With r2SCAN+rVV10, we obtain for a short-circuited Au(001)/KNbO$_3$(001)/Au(001) capacitor with a tetragonal P4mm film (16 cation planes thick, ending in NbO2 below and KO above, fcc Au strained to fit the film, abrupt single-domain model, polarized toward the top interface, planes counted from the interface that the polarization points away from) (remark: not checked against measurements) a LDOS at E$_F$ (cation plane 7) of 1.3e-05 per eV per cation, a LDOS at E$_F$ (cation plane 8) of 5.6e-08 per eV per cation, a LDOS at E$_F$ (cation plane 9) of 7.2e-06 per eV per cation, a LDOS at E$_F$ (cation plane 10) of 3.2e-08 per eV per cation, a LDOS at E$_F$ (cation plane 11) of 8.5e-05 per eV per cation and a LDOS at E$_F$ (cation plane 12) of 3.9e-07 per eV per cation.

With r2SCAN+rVV10, we obtain for a shorted capacitor of tetragonal (P4mm) BaTiO3 (001) between Cr(001) electrodes (16 cation planes thick, ending in TiO2 below and BaO above, bcc Cr strained to fit the film, abrupt single-domain model, polarized away from the top interface, planes counted from the interface that the polarization points away from) (remark: not checked against measurements) a LDOS at E$_F$ (cation plane 7) of 0.0032 per eV per cation, a LDOS at E$_F$ (cation plane 8) of 0.19 per eV per cation, a LDOS at E$_F$ (cation plane 9) of 0.0023 per eV per cation, a LDOS at E$_F$ (cation plane 10) of 0.17 per eV per cation, a LDOS at E$_F$ (cation plane 11) of 0.0022 per eV per cation and a LDOS at E$_F$ (cation plane 12) of 0.19 per eV per cation.

Calculations on a shorted capacitor of tetragonal (P4mm) PbZr0.5Ti0.5O3 (001) between Ru(0001) electrodes (11 cation planes thick, ending in (Zr,Ti)O2, ordered alloy, hcp Ru strained to fit the film, abrupt single-domain model, planes counted from the interface that the polarization points away from) with r2SCAN+rVV10 (remark: not checked against measurements) yield a LDOS at E$_F$ (cation plane 7) of 0.00021 per eV per cation, a LDOS at E$_F$ (cation plane 8) of 0.00032 per eV per cation, a LDOS at E$_F$ (cation plane 9) of 0.0058 per eV per cation, a LDOS at E$_F$ (cation plane 10) of 0.014 per eV per cation and a LDOS at E$_F$ (cation plane 11) of 0.21 per eV per cation.

With r2SCAN+rVV10, we obtain for a shorted capacitor of wurtzite AlN (0001) on Pt(111) and under Ti-ended TiN(111) (8 cation planes thick, fcc Pt and rock-salt TiN strained to fit the film, abrupt single-domain model, polarized toward the top interface, planes counted from the interface that the polarization points away from) (remark: not checked against measurements; an electrode reconstructed) a LDOS at E$_F$ (cation plane 7) of 0.0012 per eV per cation and a LDOS at E$_F$ (cation plane 8) of 0.0044 per eV per cation.

With r2SCAN+rVV10, we obtain for a short-circuited SrNbO$_3$/PbTiO$_3$/SrNbO$_3$ (001) capacitor with a tetragonal P4mm film and NbO$_2$-terminated electrodes (17 cation planes thick, ending in PbO, cubic perovskite SrNbO3 strained to fit the film, started as one domain, polarity named as it started, planes counted from the interface that the polarization points away from) (remark: not checked against measurements; the film split into two opposed domains, so its polarization and field are only means; the relaxation didn't fully converge) a LDOS at E$_F$ (cation plane 7) of 0.012 per eV per cation, a LDOS at E$_F$ (cation plane 8) of 1.3 per eV per cation, a LDOS at E$_F$ (cation plane 9) of 0.016 per eV per cation, a LDOS at E$_F$ (cation plane 10) of 1.7 per eV per cation, a LDOS at E$_F$ (cation plane 11) of 0.016 per eV per cation and a LDOS at E$_F$ (cation plane 12) of 1.6 per eV per cation.

Calculations on a shorted capacitor of wurtzite Al0.67Sc0.33N (0001) between Co(0001) electrodes (8 cation planes thick, ordered alloy with zigzag chains of the rarer cation, hcp Co strained to fit the film, abrupt single-domain model, planes counted from the interface that the polarization points away from) with r2SCAN+rVV10 (remark: not checked against measurements; an electrode reconstructed) yield a LDOS at E$_F$ (cation plane 7) of 0.0072 per eV per cation and a LDOS at E$_F$ (cation plane 8) of 0.027 per eV per cation.